With PBEsol, we obtain for W<sub>5</sub>Te<sub>8</sub> (C2/m) (-1.5% uniaxial deformation along [001]) a volume of 23.0 Å³/atom.
Calculations on Sr<sub>3</sub>MgFe<sub>2</sub>O<sub>9</sub> (P3m1) with r2SCAN yield a volume of 11.3 Å³/atom.
With r2SCAN, we obtain for CsAuS (Cmcm) a formation energy of -0.93 eV/atom.
Calculations on NbRu<sub>4</sub>Al (F-43m) with r2SCAN yield a density of 9.605 g/cm³, a mean distance to the nearest neighbour of 2.655 Å, a lattice constant a of 7.130 Å and a mean distance from the Ru site to its 6 nearest neighbours of 2.521 Å.
With v2-sregTM, we obtain for Zr<sub>2</sub>Ta<sub>2</sub>NbRu (C2/m) a reflectance at 589 nm of 65.67 %, a refractive index at 589 nm of 3.713, an extinction coefficient at 589 nm of 4.588, a refractive index at 193 nm of 1.187 and an extinction coefficient at 193 nm of 2.625.
Calculations on Cs<sub>2</sub>Na<sub>2</sub>HfS<sub>4</sub> (C222) with GW (G0W0@HSE06) yield a calculated band gap of 4.97 eV.
With HSE06, we obtain for Mg<sub>3</sub>Al<sub>2</sub>P<sub>4</sub> (C2/c) a lattice constant a of 12.34 Å, a lattice constant b of 8.486 Å, a lattice constant c of 6.831 Å, a density of 2.330 g/cm³, a mean distance to the nearest neighbour of 2.431 Å and a β of the conventional cell of 90.92 °.
Calculations on CoPt<sub>2</sub> (Immm) (90° spin spiral) with PBEsol yield a calculated band gap of 0.00 eV.
Calculations on In2AlSe4 (I-4) (+0.75% biaxial strain in the (001) plane) with PBEsol yield a volume of 28.3 Å³/atom.
Calculations on Sc<sub>2</sub>IrCoGa<sub>4</sub> (Amm2) (under biaxial strain of +2% in the (001) plane) with WC (remark: doubtful: the average over energy may be far from the value at the Fermi level itself, and can even change the other way) yield a density of states within about 0.2 eV of the Fermi level of 0.665 states/eV per atom.
With PBEsol, we obtain for SrPbSSe (R3m) (remark: without LO-TO splitting) a highest zone-center phonon frequency of 203 cm-1.
With HSE06, we obtain for Sc2MnVO6 (R3) a calculated band gap of 0.00 eV.